Computed values

r2SCAN gives monoclinic Bi2AgKS4 (space group #12) a density of 5.62 g/cm³, an energy above competing phases of 25 meV/atom and a cohesive energy of 3.10 eV/atom.

r2SCAN+D4 predicts that ZnSbAs (space group Pna21) has a density of 5.45 g/cm³.

r2SCAN predicts that CaHfMoH6 (space group F-43m) has a density of 6.43 g/cm³ and an energy above competing phases of 22 meV/atom.

r2SCAN+rVV10 gives monoclinic calcium tungsten oxide (CaWO4) (space group #13) a density of 6.41 g/cm³, an energy above competing phases of 29 meV/atom and a cohesive energy of 6.55 eV/atom. When CaWO4 (I41/a) is measured, the density is 6060 kg/m³.

r2SCAN+rVV10 gives rhombohedral NaKTeO3 (space group #146) a density of 3.83 g/cm³, an energy above competing phases of 64 meV/atom and a cohesive energy of 3.79 eV/atom.

r2SCAN gives hexagonal Ga4Ni4Nb (space group #194) a density of 8.25 g/cm³, an energy above competing phases of 10 meV/atom, a cohesive energy of 4.45 eV/atom and a states at Fermi level of 0.49 per eV per atom.

optB86b-vdW gives 2H-tungsten(IV) selenide a density of 9.17 g/cm³ and an energy above competing phases of -553 meV/atom. As measured, WSe2 (P63/mmc) has a density of 9.2 g/cm³ (hexagonal, 298 K).

r2SCAN predicts that CuAlSi2As4 (space group Pc) has a density of 4.39 g/cm³, an energy above competing phases of 19 meV/atom and a cohesive energy of 3.76 eV/atom.

PBEsol predicts that cubic La4N3 (space group #221) has a density of 7.00 g/cm³ and a states at Fermi level of 0.38 per eV per atom.

r2SCAN gives K5Li5Sb2 (space group R-3m) a density of 1.63 g/cm³, an energy above competing phases of 38 meV/atom, a cohesive energy of 1.88 eV/atom and a states at Fermi level of 0.31 per eV per atom.

r2SCAN+rVV10 gives tetragonal Ir2KAs2 (space group #139) a density of 9.01 g/cm³, an energy above competing phases of -79 meV/atom, a cohesive energy of 4.95 eV/atom and a states at Fermi level of 0.25 per eV per atom.

PBE gives cubic Be3Ru (space group #221) a density of 5.58 g/cm³, an energy above competing phases of 47 meV/atom, a cohesive energy of 4.76 eV/atom and a states at Fermi level of 0.49 per eV per atom.

r2SCAN predicts that orthorhombic AuCu2PSe4 (space group #31) has a density of 6.45 g/cm³, an energy above competing phases of 59 meV/atom and a cohesive energy of 3.21 eV/atom.

r2SCAN+rVV10 predicts that (HF)2(CO2) (space group Cm) has a density of 1.59 g/cm³, an energy above competing phases of 40 meV/atom and a cohesive energy of 4.35 eV/atom.

r2SCAN predicts that B2 CuZr has a density of 7.40 g/cm³, an energy above competing phases of 44 meV/atom, a cohesive energy of 4.90 eV/atom and a states at Fermi level of 0.51 per eV per atom. In the lab, CuZr (amorphous) shows a density of 7.3 g/cm³ (metallic glass).

r2SCAN gives tetragonal HgLa2H2 (space group #139) a density of 7.65 g/cm³, an energy above competing phases of -8 meV/atom, a cohesive energy of 3.28 eV/atom and a states at Fermi level of 0.48 per eV per atom.